Computed values

hexagonal HfZrGa [P6₃/mmc] | DFT-PBEsol | N(E) within ~0.2 eV of EF 0.927 states/eV per atom | Hill-averaged shear modulus GH 61.16 GPa | Hill Young's modulus EH 157.1 GPa | elastic constant C11 204.9 GPa | elastic constant C12 101.7 GPa | elastic constant C13 67.97 GPa
orthorhombic NbPd₂ [Immm] | r2SCAN+rVV10 | N(E) within ~0.2 eV of EF 0.594 states/eV per atom | mean magnitude of the group velocity on the Fermi surface 5.698 10⁵ m/s
PtNiSi [F-43m] | WC | N(E) within ~0.2 eV of EF 0.521 states/eV per atom | mean magnitude of the group velocity on the Fermi surface 5.560 10⁵ m/s
cubic NiAu₂Zn [Fm3̄m] | LAK | N(E) within ~0.2 eV of EF 0.477 states/eV per atom | mean magnitude of the group velocity on the Fermi surface 7.530 10⁵ m/s
tetragonal HfMoGa [I4mm] | DFT (LDA) | N(E) within ~0.2 eV of EF 0.952 states/eV per atom | mean magnitude of the group velocity on the Fermi surface 2.587 10⁵ m/s
La2SnN [R-3m] | BEEF-vdW | N(E) within ~0.2 eV of EF 0.431 states/eV per atom | mean magnitude of the group velocity on the Fermi surface 4.559 10⁵ m/s
orthorhombic CoCuPt₈ [Cmmm] | r2SCAN+rVV10 | N(E) within ~0.2 eV of EF 1.168 states/eV per atom | spin polarization P close to the Fermi level -17.29 % | largest local magnetic moment (spin contribution) 2.275 μ_B
trigonal Sn₂MoS₃Te₃ [P3m1] | r2SCAN+rVV10 | N(E) within ~0.2 eV of EF 0.456 states/eV per atom
rhombohedral TiCuAl₂ [R3m] | revTPSS | N(E) within ~0.2 eV of EF 0.404 states/eV per atom
tetragonal ordered Ag₂MgIn₀.₅Ga₀.₅ [P4/mmm] | DFT-PBEsol | N(E) within ~0.2 eV of EF 0.204 states/eV per atom | Hill-averaged shear modulus GH 27.12 GPa | Hill Young's modulus EH 73.54 GPa | ν_VRH 0.356 | vL (polycrystal) 3.920 km s⁻¹ | vt (polycrystal) 1.854 km s⁻¹
Cu3Si2 [R-3m] | MS-PBEl | N(E) within ~0.2 eV of EF 0.258 states/eV per atom
cubic Mo₇Ir [Pm3̄], same cell size and shape as Ta₇Ir | DFT (LDA) (remark: doubtful) | N(E) within ~0.2 eV of EF 0.836 states/eV per atom